Q: What does BLYP give for Ag1 Li3 (Fm-3m) (+1.6% biaxial strain in the (001) plane) (remark: without LO-TO splitting)?
A: The highest Γ-point phonon frequency is 352 cm^-1.